KTi₂H₂F₁₁(001) slab (No. 2), terminated by F over K by r²SCAN => outward shift δz of outer F atoms with respect to mid-slab -0.16 Å
cubic Rb₂TiF₆(331) slab (No. 225), terminated by 2 F over RbF by r²SCAN => outward shift δz of outer F atoms with respect to mid-slab -0.09 Å
K₂Mo₂O₇(001) slab (No. 2), terminated by O over K by r²SCAN => outward shift δz of outer O atoms with respect to mid-slab 0.02 Å
TiNbSbO6 (P-1), (010) surface, ending in O over O and O by r²SCAN => outward shift δz of outer O atoms with respect to mid-slab 0.10 Å
FeB (Cmcm), (001) surface, ending in FeB over FeB by r²SCAN => outward shift δz of outer Fe atoms with respect to mid-slab -0.10 Å, outward shift δz of outer B atoms with respect to mid-slab -0.02 Å
wurtzite BAs(112̄0) slab, terminated by BAs over BAs by r²SCAN => outward shift δz of outer B atoms with respect to mid-slab -0.36 Å, outward shift δz of outer As atoms with respect to mid-slab 0.09 Å
β-MoGe2 (I4/mmm), (001) surface, ending in Ge over Mo by r²SCAN => outward shift δz of outer Ge atoms with respect to mid-slab -0.02 Å
Ba3MgRu2O9 (P63/mmc), (10-10) surface, ending in half a plane of Ba2Mg2 over O by r²SCAN => outward shift δz of outer Ba atoms with respect to mid-slab -0.18 Å, outward shift δz of outer Mg atoms with respect to mid-slab -0.45 Å